Simulation summary

* MnAu3Ga (space group P21/m): DFT (PBEsol) frequency of the lowest Γ-point optical mode (negative values denote imaginary frequencies) 34.95 1/cm
* In5GaAlP7 (space group R3m): GFN1-xTB (tight binding) mean atomic volume 25 Å³ per atom
* FeLiNa2H6 (space group P-3m1, no. 164), spins parallel: vdW-DF-cx near-Fermi-level density of states (DOS, window half-width ≈ 0.4 eV) 0.381 states/eV per atom, near-EF spin polarization -98.95 %, maximum spin magnetic moment on a single atom 1.081 μ_B
* Sn2In2Ag5 (space group P-3m1, no. 164), at 0.5 GPa: DFT (r2SCAN) (remark: doubtful: the average over energy may be far from the value at the Fermi level itself, and can even change the other way) near-Fermi-level density of states (DOS, window half-width ≈ 0.2 eV) 0.325 states/eV per atom
* PtSn3S2Se6 (space group P2/m, no. 10): HSE06+D3 calculated minimum direct band gap 1.265 eV
* Sn3MgPbSe2Te3 (space group Amm2, no. 38), +1% biaxial strain in the (001) plane, other dimensions held: DFT (PBEsol) (remark: doubtful) strain energy 2.129 meV atom⁻¹
* PbSiGe6 (space group I-4, no. 82), -1.5% biaxial strain in the (110) plane: DFT (PBEsol) mean atomic volume 24 Å³ per atom
* Ti3Pb2CaO9 (space group Cmmm, no. 65), at 4.5 GPa: DFT (PBEsol) orientationally averaged effective hole mass (harmonic average) 0.598 m0